{"compound": "Gd3YO4F4", "space_group": "Cm", "method": "PBEsol", "ρ [g/cc]": 7.236, "⟨dNN⟩ [Å]": 2.322, "lattice parameter a [Å]": 12.91, "lattice parameter b [Å]": 3.820, "c lattice constant [Å]": 6.616, "conventional unit-cell parameter β [°]": 99.82}
{"compound": "intermetallic BaScHg2Al2", "space_group": "P-3m1", "method": "r2SCAN", "ρ [g/cc]": 7.019, "⟨dNN⟩ [Å]": 2.903, "lattice parameter a [Å]": 4.624, "c lattice constant [Å]": 8.144, "mean bond length between the Sc site and its 12 nearest neighbours [Å]": 3.066}
{"compound": "SrCeHg2", "space_group": "P4/mmm", "method": "PBEsol", "ρ [g/cc]": 9.339, "⟨dNN⟩ [Å]": 3.313, "average distance between Ce and its 8 nearest neighbours [Å]": 3.313, "average distance between Sr and its 8 nearest neighbours [Å]": 3.313}
{"compound": "ordered Ga0.2Al0.8Sb", "space_group": "I-4m2", "method": "r2SCAN", "ρ [g/cc]": 4.449, "⟨dNN⟩ [Å]": 2.670, "lattice parameter a [Å]": 4.366, "c lattice constant [Å]": 30.79, "mean bond length between the Sb site and its 4 nearest neighbours [Å]": 2.671}
{"compound": "ordered Sc2Hf0.5Zr0.5N2", "space_group": "C2/m", "method": "r2SCAN", "ρ [g/cc]": 5.970, "⟨dNN⟩ [Å]": 2.209, "lattice parameter a [Å]": 5.511, "lattice parameter b [Å]": 9.778, "c lattice constant [Å]": 5.511, "conventional unit-cell parameter β [°]": 108.7}
{"compound": "TaVMoIr", "space_group": "F-43m", "method": "r2SCAN", "ρ [g/cc]": 14.26, "⟨dNN⟩ [Å]": 2.699, "lattice parameter a [Å]": 6.234, "mean bond length between the Ir site and its 8 nearest neighbours [Å]": 2.699}
{"compound": "hafnium nickel germanide HfNiGe2", "space_group": "P4/nmm", "method": "r2SCAN", "ρ [g/cc]": 10.06, "⟨dNN⟩ [Å]": 2.555, "lattice parameter a [Å]": 3.797, "c lattice constant [Å]": 8.761, "mean bond length between the Ni site and its 4 nearest neighbours [Å]": 2.366}
{"compound": "yttrium silver zirconium telluride Y3Ag3ZrTe8", "space_group": "R-3m", "method": "r2SCAN", "ρ [g/cc]": 6.122, "⟨dNN⟩ [Å]": 3.011, "lattice parameter a [Å]": 8.666, "c lattice constant [Å]": 21.30, "mean bond length between the Ag site and its 6 nearest neighbours [Å]": 3.052}
{"compound": "SnPbTi2O6", "space_group": "I4mm", "method": "r2SCAN", "ρ [g/cc]": 6.470, "⟨dNN⟩ [Å]": 1.970, "lattice parameter a [Å]": 5.416, "c lattice constant [Å]": 9.060, "average distance between Pb and its 8 nearest neighbours [Å]": 2.651, "average distance between Sn and its 8 nearest neighbours [Å]": 2.592}
{"compound": "W2Ru2CN", "space_group": "Pm", "method": "r2SCAN", "ρ [g/cc]": 14.16, "⟨dNN⟩ [Å]": 2.073, "lattice parameter a [Å]": 4.916, "lattice parameter b [Å]": 2.905, "c lattice constant [Å]": 5.158, "conventional unit-cell parameter β [°]": 108.5}
{"compound": "VSTe", "space_group": "R-3m", "method": "r²SCAN+D3(BJ)", "ρ [g/cc]": 5.298, "⟨dNN⟩ [Å]": 2.480, "lattice parameter a [Å]": 3.461, "c lattice constant [Å]": 38.18, "mean bond length between the V site and its 3 nearest neighbours [Å]": 2.332}
{"compound": "intermetallic Ti2RuPtGa2", "space_group": "P-6m2", "method": "r2SCAN", "ρ [g/cc]": 9.909, "⟨dNN⟩ [Å]": 2.538, "lattice parameter a [Å]": 4.377, "c lattice constant [Å]": 5.368, "mean bond length between the Ru site and its 11 nearest neighbours [Å]": 2.722}
{"compound": "ordered Hf0.5Ti0.5NBr", "space_group": "P2/m", "method": "r²SCAN+D3(BJ)", "ρ [g/cc]": 6.648, "⟨dNN⟩ [Å]": 2.281, "lattice parameter a [Å]": 6.087, "lattice parameter b [Å]": 3.520, "c lattice constant [Å]": 9.869, "conventional unit-cell parameter β [°]": 101.9}
{"compound": "cesium gold chloride Cs2AuCl", "space_group": "R3m", "method": "HSE06", "ρ [g/cc]": 4.390, "⟨dNN⟩ [Å]": 3.586, "lattice parameter a [Å]": 4.959, "c lattice constant [Å]": 26.54, "mean bond length between the Cl site and its 6 nearest neighbours [Å]": 3.557}
{"compound": "ordered Si0.1Ge0.9", "space_group": "I-4m2", "method": "r2SCAN", "ρ [g/cc]": 5.027, "⟨dNN⟩ [Å]": 2.441, "lattice parameter a [Å]": 3.995, "c lattice constant [Å]": 28.22, "mean bond length between the Si site and its 4 nearest neighbours [Å]": 2.418}
{"compound": "titanium gallium phosphide Ti2GaP", "space_group": "Cmcm", "method": "r2SCAN", "ρ [g/cc]": 5.108, "⟨dNN⟩ [Å]": 2.417, "lattice parameter a [Å]": 3.631, "lattice parameter b [Å]": 19.38, "c lattice constant [Å]": 3.631, "mean first-shell distance ⟨R⟩ for the Ti site [Å]": 2.603}
{"compound": "thortveitite-type Ca2As2O7", "method": "r2SCAN", "ρ [g/cc]": 3.585, "⟨dNN⟩ [Å]": 1.793, "lattice parameter a [Å]": 7.064, "lattice parameter b [Å]": 9.321, "c lattice constant [Å]": 4.910, "conventional unit-cell parameter β [°]": 101.5}
{"compound": "ordered Cs0.4Li0.6H", "space_group": "C2/m", "method": "r2SCAN", "ρ [g/cc]": 2.816, "⟨dNN⟩ [Å]": 2.144, "lattice parameter a [Å]": 13.06, "lattice parameter b [Å]": 3.649, "c lattice constant [Å]": 7.843, "conventional unit-cell parameter β [°]": 113.0}
{"compound": "Mn3Ru", "space_group": "Pm-3m", "method": "r2SCAN", "remark": "doubtful: a missing or small moment may come from starting with too little spin, or none", "ρ [g/cc]": 9.760, "⟨dNN⟩ [Å]": 2.520, "mean bond length between the Ru site and its 12 nearest neighbours [Å]": 2.520}
{"compound": "Pt3Zn", "space_group": "I4/mmm", "method": "r2SCAN", "ρ [g/cc]": 18.16, "⟨dNN⟩ [Å]": 2.750, "lattice parameter a [Å]": 3.934, "c lattice constant [Å]": 7.689, "mean bond length between the Pt site and its 12 nearest neighbours [Å]": 2.761}
{"compound": "ordered Sn0.5Si0.5SSe", "space_group": "C2", "method": "r2SCAN", "ρ [g/cc]": 3.704, "⟨dNN⟩ [Å]": 2.231, "lattice parameter a [Å]": 8.311, "lattice parameter b [Å]": 9.490, "c lattice constant [Å]": 5.804, "conventional unit-cell parameter β [°]": 133.7}
{"compound": "CuSbTe", "space_group": "Pmn21", "method": "r2SCAN", "ρ [g/cc]": 7.170, "⟨dNN⟩ [Å]": 2.680, "lattice parameter a [Å]": 4.041, "lattice parameter b [Å]": 5.367, "c lattice constant [Å]": 6.683, "mean bond length between the Cu site and its 6 nearest neighbours [Å]": 2.697}
{"compound": "intermetallic ScZnAu4", "space_group": "Cmmm", "method": "PBEsol", "ρ [g/cc]": 14.63, "⟨dNN⟩ [Å]": 2.799, "lattice parameter a [Å]": 4.848, "lattice parameter b [Å]": 8.709, "c lattice constant [Å]": 4.830, "mean bond length between the Zn site and its 12 nearest neighbours [Å]": 2.927}
{"compound": "strontium palladium platinum oxide Sr2PdPtO6", "space_group": "P312", "method": "r2SCAN", "ρ [g/cc]": 6.207, "⟨dNN⟩ [Å]": 2.124, "lattice parameter a [Å]": 5.685, "c lattice constant [Å]": 5.475, "average distance between Pd and its 6 nearest neighbours [Å]": 2.023, "average distance between Pt and its 6 nearest neighbours [Å]": 2.028}
{"compound": "calcium gold nitride Ca2AuN", "space_group": "R-3m", "method": "HSE06", "ρ [g/cc]": 5.869, "⟨dNN⟩ [Å]": 2.617, "lattice parameter a [Å]": 3.643, "c lattice constant [Å]": 21.50, "mean bond length between the Ca site and its 3 nearest neighbours [Å]": 2.437}
{"compound": "intermetallic LiNbIrTl", "space_group": "F-43m", "method": "r2SCAN", "ρ [g/cc]": 12.69, "⟨dNN⟩ [Å]": 2.763, "lattice parameter a [Å]": 6.381, "mean bond length between the Tl site and its 8 nearest neighbours [Å]": 2.763}
{"compound": "PbHg2ZnTe4", "space_group": "P3m1", "method": "r2SCAN", "ρ [g/cc]": 6.789, "⟨dNN⟩ [Å]": 2.807, "lattice parameter a [Å]": 4.543, "c lattice constant [Å]": 16.20, "mean bond length between the Pb site and its 4 nearest neighbours [Å]": 3.150}
{"compound": "intermetallic NbRh4Al5", "space_group": "P4/mmm", "method": "r2SCAN", "ρ [g/cc]": 7.645, "⟨dNN⟩ [Å]": 2.599, "lattice parameter a [Å]": 2.959, "c lattice constant [Å]": 15.87, "mean bond length between the Rh site and its 8 nearest neighbours [Å]": 2.573}
{"compound": "ordered Mg0.5Cd0.5Te", "space_group": "R3m", "method": "r2SCAN", "ρ [g/cc]": 4.714, "⟨dNN⟩ [Å]": 2.809, "lattice parameter a [Å]": 4.609, "c lattice constant [Å]": 22.51, "mean bond length between the Te site and its 4 nearest neighbours [Å]": 2.820}
{"compound": "intermetallic Zr2In", "space_group": "I4/mmm", "method": "r2SCAN", "ρ [g/cc]": 7.260, "⟨dNN⟩ [Å]": 3.115, "lattice parameter a [Å]": 3.115, "c lattice constant [Å]": 14.02, "mean bond length between the In site and its 12 nearest neighbours [Å]": 3.178}
{"compound": "Sc4CB", "space_group": "P2/m", "method": "r2SCAN", "ρ [g/cc]": 2.932, "⟨dNN⟩ [Å]": 2.299, "lattice parameter a [Å]": 5.776, "lattice parameter b [Å]": 3.294, "c lattice constant [Å]": 6.057, "conventional unit-cell parameter β [°]": 94.99}
{"compound": "MgPb2Fe2S5", "space_group": "R3m", "method": "PBEsol", "ρ [g/cc]": 6.198, "⟨dNN⟩ [Å]": 2.596, "lattice parameter a [Å]": 3.710, "c lattice constant [Å]": 47.91, "mean bond length between the Fe site and its 6 nearest neighbours [Å]": 2.503}